crystal  system  functional  result
VO(O$_2$)(H$_2$O)$_4$⁺ (aq)  distorted pentagonal bipyramidal, singlet, ligand bound by 2 O; ligand, in any protonation state: peroxide  ωB97M-V/SMD//B3LYP-D4 with no outer waters  HOMO energy -9.729 eV; LUMO energy (may be a diffuse state) -0.310 eV; continuum solvation energy -409.8 kJ/mol; dipole moment (about the center of mass) 15.01 D
a single Co adatom on bare α-quartz SiO2(0001), closed by siloxane bridges  -  r²SCAN+rVV10  distance to the nearest O atom (at the easiest hop's saddle) 2.53 Å; height above the clean surface's outermost atom (at the easiest hop's saddle) 2.21 Å; Bader charge (at the easiest hop's saddle) 0.06 e; magnitude of its Hirshfeld spin moment (at the easiest hop's saddle) 2.89 μB